{"compound": "(10-14) surface of NiCl2 with one extra NiCl2 unit", "system": "added Ni atom (originally bonded to 4 Cl) carrying 1 acac (the surface has 1 Cl fewer), in-plane supercell area: 1.44 nm2", "method": "r2SCAN+rVV10", "Ni Bader charge [e]": 1.20, "Σq_Bader over the ligands [e]": -0.56, "displacement of the Ni atom toward the vacuum [Å]": 0.63, "shortest Ni–surface bond length [Å]": 2.24, "number of remaining Ni–surface bonds": 2}